DFT results

NiScF7 (P21, monoclinic)
functional: the RPA on formation and cohesion (on r2SCAN's orbitals)
formation energy by the RPA: -2.55 eV per atom
cohesive energy by the RPA: 4.03 eV per atom

SnS3 (P21/m, monoclinic)
functional: the RPA on formation and cohesion (on r2SCAN's orbitals)
remark: from white Sn
formation energy by the RPA: -0.36 eV per atom

C3H (R-3m, rhombohedral)
functional: the RPA on formation and cohesion (on r2SCAN's orbitals)
formation energy by the RPA: -0.07 eV per atom
cohesive energy by the RPA: 5.97 eV per atom

ilmenite NaSbO3
functional: the RPA on formation and cohesion (on r2SCAN's orbitals)
formation energy by the RPA: -1.82 eV per atom
cohesive energy by the RPA: 4.04 eV per atom

Ti2BC (Cmcm)
functional: the RPA on formation and cohesion (on r2SCAN's orbitals)
remark: from hcp Ti
formation energy by the RPA: -0.89 eV per atom

SrPtAs (P63/mmc, hexagonal)
functional: the RPA on formation and cohesion (on r2SCAN's orbitals)
remark: from grey As
formation energy by the RPA: -1.07 eV per atom

BaSb2O6 (P-31m)
functional: the RPA on formation and cohesion (on r2SCAN's orbitals)
formation energy by the RPA: -2.09 eV per atom
cohesive energy by the RPA: 4.54 eV per atom

TiMoN2 (P63/mmc, hexagonal)
functional: the RPA on formation and cohesion (on r2SCAN's orbitals)
remark: from hcp Ti
formation energy by the RPA: -0.91 eV per atom